According to r²SCAN, missing O atom with N added, near the boundary of amorphous Al2O3 on amorphous InGaZnO4 (2.5 Å into the amorphous InGaZnO4 from interface 2) (remark: one site in one model; the glass itself may hold the carrier; includes a wider rearrangement of the stack; the same calculation in HSE06 missed its lab check) has a transition level above valence band of amorphous InGaZnO4 (+2/-1) of 1.09 eV.
According to ωB97M-V/SMD//B3LYP-D4, Sc–O bond cleavage in Sc(OH)F(H2O)-OSc(OH)2(H2O) (a cluster model of Sc2O3) by HCl in aqueous solution (3 further explicit waters, etchant at 1 mol/L, its parts already together, a path on which the metal first binds the new group) (remark: this method missed its lab check; includes the metal's uptake of water; the metal may hold too few waters; forms with a further bridge, which can be much lower, were left out) has a Gibbs energy of the reactant complex relative to the separated reactants (25 °C) of -130.8 kJ/mol, a Gibbs energy of the first intermediate relative to the separated reactants (with the bond whole and a new group other than water on the metal, 25 °C) of -117.7 kJ/mol, a Gibbs energy of the second transition state relative to the separated reactants (2 H transfers, 25 °C) of -69.7 kJ/mol, a Gibbs energy of the second intermediate relative to the separated reactants (with the bond whole and a new group other than water on the metal, 25 °C) of -80.3 kJ/mol, a Gibbs energy of the third transition state relative to the separated reactants (Sc-O breaks, 25 °C) of -71.9 kJ/mol and a Gibbs energy of the product complex relative to the separated reactants (25 °C) of -109.2 kJ/mol.
At the transition-state theory on ωB97M-V//r²SCAN+rVV10 level, the reaction Mo(NtBu)2(NMe2)* + H2 → MoH(NtBu)(NHtBu)(NMe2)* on amorphous SiO2 (4.1 OH per nm²) with Mo(NtBu)2(NMe2)2 chemisorbed at a surface O-H site as O-Mo(NtBu)2(NMe2)* after loss of one dimethylamine molecule (1.45 nm² cell, gas at 10 Pa) (remark: not checked against measurements; one patch of a glass that a learned potential made; the product can fall back, so it assumes a further step that takes 1 s; the slab has a lower form; with estimated vibrations) shows a log10 of the net rate per site in s⁻¹, ignoring competing reactions (150 °C) of -17.0, a log10 of the net rate per site in s⁻¹, ignoring competing reactions (250 °C) of -14.6, a log10 of the net rate per site in s⁻¹, ignoring competing reactions (350 °C) of -14.1 and a log10 of the net rate per site in s⁻¹, ignoring competing reactions (450 °C) of -13.7.
According to r²SCAN, cerium-substituted tetragonal ZrO2 (P42/nmc) with a cation doping level of 12.5% and sequential dopant filling of adjacent cation layers parallel to (100) of the ferroelectric phase (stress-free, Zr28Ce4O64 cell) has a shortest edge of the pseudocubic cell of 5.134 Å, a middle edge of the pseudocubic cell of 5.135 Å and a longest edge of the pseudocubic cell of 5.266 Å.
According to r²SCAN+rVV10, GaMe3 adsorbed on bare rutile TiO2(110) (coverage 0.87 per nm², intact) (remark: at best metastable, as a reacted form is lower in r2SCAN+rVV10) has a net Bader charge on the adsorbate of 0.09 e and a vacuum level shift on adsorption of -0.28 eV.
According to r²SCAN+rVV10, a shorted capacitor of polar (Pca21) HfO2 (001) between SrO-ended SrVO3(001) electrodes (8 cation planes thick, cubic perovskite SrVO3 strained to fit the film, abrupt single-domain model, polarization counted from cubic fluorite) (remark: this method missed its lab check; the electrode is strained by up to 7.2%; sensitive to spin; includes any change in the interface's bonding) has a change in the electron barrier on polarization switching (pointing away from the electrode minus toward it) of -0.51 eV, a change in the electron barrier on polarization switching (pointing away from the electrode minus toward it, scaled to a thick film) of -0.44 eV and an effective screening length of -0.035 Å.
At the r²SCAN level, an O atom (bonded to 1 In, 1 Ga and 3 Zn; 3.19 Å from the defect) at an O vacancy holding one H (charge +1; as H on metal; the missing O was bonded to 1 Ga and 3 Zn; nearest metals Zn at 1.8 Å, Zn at 1.9 Å, Zn at 2.6 Å, Ga at 3.0 Å and In at 3.4 Å) in amorphous InGaZnO4 (remark: such values missed their lab check; a learned potential made the glass) shows a quadrupole coupling C_Q of ¹⁷O of -2.76 MHz and a field-gradient asymmetry η of 0.74.
At the ωB97M-V//ωB97X-D3(BJ) level, the gas-phase reaction Hf(CH3O)3Cp + cyclo[OSiH2OSiH2] → Hf(OSiH2OSiH2OCH3)(CH3O)2Cp (second reactant: a molecular model of a siloxane ring of two Si; surface modeled: silica) shows a Eckart tunneling factor at the highest transition state (100 °C) of 1, a Eckart tunneling factor at the highest transition state (200 °C) of 1, a Eckart tunneling factor at the highest transition state (300 °C) of 1 and a Eckart tunneling factor at the highest transition state (400 °C) of 1.